Task: estimate the DFT (PBEsol) result for Rb2SrF2I2 (space group I4/mmm) (on the lattice of Rb2CaF2I2).
Answer: electron effective mass m* 0.32 m_0

Task: estimate the optPBE-vdW result for ZnAlPSe (space group R3m).
Answer: formation energy per atom -0.71 eV atom⁻¹

Q: What does MEAM (force field) give for Fe4CoNi3 (space group Fmm2) (remark: not the ground state)?
A: The elastic-constant Debye temperature TD is 424.6 K.

Q: What does DFT (r2SCAN) give for BaPd2Ga (space group R-3m) (-1.5% biaxial strain in the (0001) plane, other dimensions held) (remark: doubtful)?
A: The distance from barium to the closest atom in its first coordination shell is 3.332 Å.

Q: What does LAK give for Lu2Ni4InSi3 (space group P-4m2) (remark: doubtful: it includes the strain energy of another functional's geometry)?
A: The formation energy per atom is -0.54 eV atom⁻¹.

Task: estimate the WC result for La2NBi (space group P4/nmm).
Answer: electronic DOS in a window of about ±0.2 eV centered on the Fermi energy 0.135 states/eV per atom

Task: estimate the DFT (PBEsol) result for CrRh2Te4 (space group C2/m).
Answer: length of lattice vector a 12.78 Å, b-axis length 4.016 Å, c 6.971 Å, crystallographic density Dx 8.399 g cm⁻³, avg. NN distance rNN 2.656 Å and β (conventional cell) 121.9 °

Task: estimate the DFT (PBEsol) result for HfAs2 (space group Pnma).
Answer: average volume per atom 18.3 Å3/atom